First-principles data

HCOOH adsorbed on Mo(110) precovered with 2.3 (Cp) per nm², 1.75 nm² cell by RPBE//rev-vdW-DF2 (remark: the same calculation in rev-vdW-DF2 missed its lab check on clean surfaces; the clean surface's cell may differ in width) -> change in adsorption energy relative to the clean surface (positive = weaker binding) 0.34 eV